Task: estimate the r2SCAN+U result for monoclinic Pu2Br2F3 (No. 12).
Answer: principal EFG component V_zz at the Br site 11.8 ×10²¹ V/m², EFG asymmetry (Br) 0.19, absolute value of eQV_zz/h at the bromine nucleus 88.0 MHz and highest ν_NQR(Br) 44.3 MHz

Q: What does r2SCAN meta-GGA give for tetragonal Pd9Al2Sn (No. 123)?
A: The principal EFG component V_zz at the Al site is -0.06 ×10²¹ V/m², the EFG asymmetry (Al) is 0.00, the absolute value of eQV_zz/h at the aluminum nucleus is 0.201 MHz, the highest ν_NQR(Al) is 0.060 MHz, the principal EFG component V_zz at the Sn site is 1.65 ×10²¹ V/m² and the EFG asymmetry (Sn) is 0.00.